Calculated properties

r²SCAN run on wurtzite InAs, Ta replacing In, doped with 12.5% tantalum finished: cell spin magnetic moment = 1.969 μB, maximum atom-resolved spin moment = 1.079 μB
HSE06 run on Ga2NP (space group P1), S substituting for P (site 2 of 2), 1 in 8 (remark: doubtful: it includes the strain energy of another functional's geometry) finished: substitutional energy = 0.28 eV
r2SCAN+rVV10 run on Zn3 Zr2 (space group Fdd2), (100) surface plane, d_slab = 9.3 Å finished: work function φ = 3.82 eV
rev-vdW-DF2 run on Hf2Ta2SSe7 (space group P3m1), neutral Ta interstitial, 36-atom cell, from the pure elements (remark: doubtful: it includes the strain energy of another functional's geometry) finished: E_f = 1.07 eV
PET-MAD-S 1.6+D3(BJ) (machine-learned potential) run on Hg1 P2 Sr2 (space group Cmc21), neutral Sr vacancy (9-fold site), 30-atom cell, μi = μi(pure element) finished: E_f = 4.23 eV
r2SCAN-L run on S1 Sc6 Se5 (space group C2/m), (010) surface plane, d_slab = 17.1 Å (remark: doubtful: it includes the strain energy of another functional's geometry) finished: surface formation energy = 0.81 J/m2
r2SCAN+rVV10 run on arsenopyrite-type IrN2, Hf replacing Ir, substitution level 1/16 finished: substitutional energy = -2.65 eV
HSE06 run on As2 Sb1 Se6 (space group C2/c), (010) surface plane, d_slab = 10.4 Å (remark: doubtful: it includes the strain energy of another functional's geometry) finished: surface formation energy = 0.08 J/m2
r2SCAN+SOC run on Mo8 Nb1 Ta2 (space group C2/m), (001) surface plane, d_slab = 13.7 Å finished: average DOS within approximately ±0.2 eV of the Fermi level = 0.683 states/eV per atom
MGGAC run on Al1 Ce3 Co1 S7 (space group P63), neutral F at an interstitial site, calculated in a cell of 24 atoms finished: average DOS within approximately ±0.4 eV of the Fermi level = 0.425 states/eV per atom, spin polarization around the Fermi energy = 74.82 %, cell spin magnetic moment = 9.794 μB, maximum atom-resolved spin moment = 2.285 μB
r2SCAN+SOC run on Cd1 Hg2 S4 Zn1 (space group I-42m) finished: average electron effective mass = 0.09 m_e
r²SCAN run on Ag2 Bi1 Ca4 S8 Sb1 (space group C2/m) finished: directionally averaged hole effective mass (harmonic mean) = 0.584 m_e
r2SCAN+SOC run on Ag5 Se6 Sn1 (space group C2/m) finished: average DOS within approximately ±0.4 eV of the Fermi level = 0.408 states/eV per atom
PET-OMat-S+D3(BJ) (machine-learned potential) run on HfSn3S4Se4 (space group P3m1), neutral Sn vacancy (site 2 of 3), 36-atom cell, from the pure elements finished: E_f = 2.98 eV
r²SCAN run on Co2CuAl3 (space group P4/mmm), (101) surface, 10.8 Å film (remark: doubtful: the cells may be in different spin or electronic states, so their differences needn't come from the stated change) finished: average DOS within approximately ±0.2 eV of the Fermi level = 0.539 states/eV per atom
HSE06 run on O6 Pb2 Sn1 Ti1 (space group R3), neutral Pb vacancy (site 1 of 2), calculated in a cell of 30 atoms (remark: doubtful: it relaxed to a cell whose proportions differ from the given one's by over 8%) finished: theoretical largest energy gap near the Fermi level = 3.297 eV, theoretical HOMO-LUMO gap = 3.297 eV